{"formula": "Ga4PdCo2Ir", "sg": "C2/m", "case": "C2/m ordered phase", "xc": "PBEsol", "net magnetic moment [μB per atom]": 0.1}
{"formula": "Zr4Te5S3", "sg": "Cm", "xc": "r2SCAN+D3(BJ)", "remark": "doubtful: the average over energy may be far from the value at the Fermi level itself, and can even change the other way", "density of states within about 0.4 eV of the Fermi level [states/eV per atom]": 0.177}
{"formula": "ZnHg2Cd2Se3S2", "sg": "Cm", "xc": "HSE06", "lattice constant a [Å]": 14.02, "lattice constant b [Å]": 4.195, "lattice constant c [Å]": 10.36, "density [g/cm³]": 6.221, "mean distance to the nearest neighbour [Å]": 2.524, "β of the conventional cell [°]": 119.5}
{"formula": "Sc2BeSiN4", "sg": "I-42m", "xc": "PET-OMat-S (machine-learned potential)", "shear modulus (Hill average) [GPa]": 38.29, "Young's modulus (Hill average) [GPa]": 105.9, "elastic constant C11 [GPa]": 196.4, "elastic constant C12 [GPa]": 117.5, "elastic constant C13 [GPa]": 135.2, "elastic constant C33 [GPa]": 196.9}
{"formula": "CsCoC4O4", "sg": "I-4", "case": "-0.5% biaxial strain in the (001) plane", "xc": "DD-r2SCANH", "computed smallest direct gap [eV]": 6.929}
{"formula": "Ir2PdPtFe6", "sg": "P4mm", "xc": "HSE06", "remark": "not the ground state; doubtful: it relaxed to a cell whose proportions differ from the given one's by over 8%", "net magnetic moment [μB per atom]": 2.2}
{"formula": "Sn2InCu12", "sg": "I4/m", "xc": "PBEsol", "volume [Å³ per atom]": 13}
{"formula": "Zn3Pt2Ce", "sg": "P6/mmm", "xc": "PET-OMat-S (machine-learned potential)", "elastic constant C44 [GPa]": 41.55, "highest zone-centre vibration of the computed cell [cm⁻¹]": 237.6, "Poisson's ratio (Hill average)": 0.338, "longitudinal speed of sound in a polycrystal [km/s]": 3.735, "transverse speed of sound in a polycrystal [km/s]": 1.848, "elastic Debye temperature [K]": 235.6}
{"formula": "In3O", "sg": "P6322", "xc": "SCAN", "density of states within about 0.2 eV of the Fermi level [states/eV per atom]": 0.184}
{"formula": "Hf3SiO", "sg": "Cmcm", "case": "+4.5% shear strain between [100] and [010]", "xc": "SevenNet-0 (machine-learned potential)", "energy relative to the unstrained cell [meV/atom]": 8.740, "shear stress [GPa]": 3.910}
{"formula": "Ti3MnPd4", "sg": "P4/mmm", "xc": "PBEsol+DMFT", "largest lasting moment of a d shell in the paramagnet [μB]": 0.306, "largest instantaneous moment of a d shell [μB]": 1.907, "mass enhancement of the quasiparticles": 1.195}
{"formula": "Li2Pd5Sb", "sg": "I4/mmm", "xc": "HSE06", "computed band gap [eV]": 0.0}